According to HSEsol, CsGeCl<sub>3</sub> (space group Pm, no. 6) has a calculated bandgap energy of 4.67 eV.
According to r2SCAN+rVV10, TlCsCl<sub>3</sub> (space group Fm-3m, no. 225) has an incompressibility of 23 GPa.
At the DFT-r2SCAN level, Mn<sub>2</sub>NiRaO<sub>6</sub> (space group C2/m, no. 12) (remark: the magnetic order is undecided) shows a total magnetic moment per atom of 0.40 μ_B/atom.
At the DFT-PBE level, NiGd<sub>6</sub>Sb<sub>2</sub> (space group P-62m, no. 189) shows a V/N of 27.8 Å^3/atom.